Simulation summary

With DFT (r2SCAN), we obtain for orthorhombic LuO3 [Cmcm] (-1% (001) biaxial strain) a cell parameter a of 3.819 angstrom, a lattice parameter b of 12.85 angstrom, a c lattice constant of 3.620 angstrom, a density ρ of 8.335 g/cm³, a nearest-neighbor distance averaged over all atoms of 1.741 angstrom and a minimum first-shell distance around Lu of 2.157 angstrom.
With r2SCAN+D3(BJ), we obtain for trigonal HfSeTe [P3m1] a cell parameter a of 3.854 angstrom, a c lattice constant of 19.55 angstrom, a density ρ of 7.626 g/cm³, a nearest-neighbor distance averaged over all atoms of 2.762 angstrom, a minimum first-shell distance around Hf of 2.667 angstrom and a distance from Hf to its farthest first-shell neighbor of 2.880 angstrom.
Calculations on trigonal F6NiRbSb [P3] with hybrid DFT (HSE06) yield a cell parameter a of 5.701 angstrom, a c lattice constant of 5.747 angstrom, a density ρ of 3.900 g/cm³ and a nearest-neighbor distance averaged over all atoms of 2.101 angstrom.
Calculations on Ge2SeTe [R3m] (+1% biaxial strain in the (0001) plane) with rev-vdW-DF2 yield a cell parameter a of 4.025 angstrom, a c lattice constant of 23.13 angstrom, a density ρ of 5.401 g/cm³, a nearest-neighbor distance averaged over all atoms of 2.730 angstrom, a minimum first-shell distance around Te of 2.805 angstrom and a distance from Te to its farthest first-shell neighbor of 2.805 angstrom.